Computed values

Within PBEsol, octalithium plumbate in R-3 (-0.8% uniaxial strain along [0001]) is found to have an average electron effective mass of 0.68 m_e. Ge2 N4 Si1 in Cc (+1.5% biaxial strain in the (001) plane) was studied in PBE, where its calculated Eg equals 2.34 eV. Br4 Cu5 F1 in I4/mmm (at 9 GPa) was studied in r2SCAN, where its lattice constant a equals 8.188 Å, its density equals 6.550 g cm⁻³, its average nearest-neighbor distance ⟨dNN⟩ equals 2.279 Å, its d_max from Br to its first coordination shell equals 2.573 Å and its change in cell volume equals -11.86 %. Within PBEsol, Cu1 Na1 S1 in P4/nmm (+1% biaxial strain in the (001) plane) is found to have an average electron effective mass of 0.10 m_e.